Crystal	Symmetry	Case	Theory	Remark	Result
monoclinic Os5Zr4Sc	C2/m	-	DFT-r2SCAN	-	modulus of rigidity 109 GPa; elastic modulus (E) 278 GPa
tetragonal Nb4SnTi4Pb2Ba4O24	P-42m	-	DFT-r2SCAN	-	formation energy per atom -2.91 eV atom⁻¹
tetragonal Sn2GeSi (1 1 6) surface	I-42d	-	DFT-r2SCAN	may be polar	surface energy γ 0.93 J m⁻²
orthorhombic InCuLiI3	Cmcm	-	Meep, on r2SCAN with the gap of HSE06	-	wire-grid polarizer extinction ratio at 193 nm 29.0 dB; wire-grid transmittance T at λ = 193 nm 27 %
In3AlO6	R-3	carriers: electrons	PBEsol, with the gap widened to HSE06's	-	high-frequency dielectric constant with the band gap corrected to the HSE06 value 3.9; ε_static (Eg widened to the HSE06 value) 10.7
BaO3	Aea2	-	DFT-r2SCAN	-	electronic dielectric constant 2.98; lowest optical phonon frequency at Γ 43 1/cm; highest zone-centre phonon wavenumber with the longitudinal-optical (LO) correction 916 1/cm; average frequency ω_avg of the polar lattice vibrations 68 1/cm
Cu3Mn3S8	R-3m	-	DFT-r2SCAN	-	incompressibility 85 GPa
trigonal Zr9O2N4	P-3c1	-	DFT-r2SCAN	-	mean atomic volume 14.4 Å^3/atom
Ω-MoU2	-	-	DFT (LDA)	-	ρ_calc 18.31 g cm⁻³; energy above the convex hull of competing phases 26 meV atom⁻¹; electronic DOS g(EF) 1.32 per eV per atom
rhombohedral SnPb2CaTe4 (0001) surface	R-3m	-	DFT-r2SCAN	-	surface energy γ 0.26 J m⁻²
orthorhombic CuSi2O5	Pnma	temperature: 300	DFT-r2SCAN	without scattering by spins	phonon thermal conductivity κph in the direction where it is highest, from the Boltzmann equation with r2SCAN at 300 K 13.37 W m-1 K-1; isotopically pure average lattice thermal conductivity at 300 K (r2SCAN, BTE) 6.70 W m-1 K-1; lattice thermal conductivity along the a axis at 300 K from the Boltzmann transport equation with r2SCAN 1.99 W m-1 K-1; lattice contribution to the thermal conductivity along b at 300 K (Boltzmann transport, r2SCAN meta-GGA) 13.37 W m-1 K-1; c-axis κ_lat at 300 K from first-principles Boltzmann transport (r²SCAN) 4.42 W m-1 K-1
cubic FeMn	Pm-3m	-	DFT-r2SCAN	-	formation energy per atom 0.13 eV atom⁻¹
tetragonal HgMgSe2	I-42d	-	DFT-r2SCAN	-	modulus of rigidity 15 GPa; elastic modulus (E) 42 GPa
rhombohedral AgMgYPo3	R3m	-	DFT-r2SCAN	-	mean atomic volume 35.3 Å^3/atom
orthorhombic Al4CoSr	Pmma	spin-orbit: if heavy	DFT-r2SCAN	-	phonon-limited resistivity along the most conductive direction at 300 K 18.13 uOhm cm; electrical resistivity anisotropy ratio (max/min) 1.90; electrical resistivity due to phonon scattering at 77 K in the Ziman approximation, using r2SCAN with any correction for spin-orbit interaction 2.57 uOhm cm; phonon-limited TCR at 300 K (r2SCAN, including any SOC correction) 0.390 % per K; Drude momentum relaxation time of electrons at 300 K in r2SCAN, with any spin-orbit coupling correction included 15.6 fs; ħω_p (r2SCAN, incl. any SOC correction) 3.63 eV
trigonal Ge4Te5	P-3m1	-	DFT-r2SCAN	-	magnetization M 0.00 μ_B/atom